According to HSE06-D3(BJ)//r2SCAN+rVV10, a neutral S atom on Si's site in clean Si(001)-(2×1) whose top two atomic layers are Ge (2.36 nm² slab cell) (remark: r2SCAN+rVV10 missed its lab check; includes a rearrangement of the surface; its electronic state is in doubt; may include the trapping of the dopant's carrier) has an E_seg, 9th → 4th layer, under a dimer row (negative if favorable) of -1.43 eV.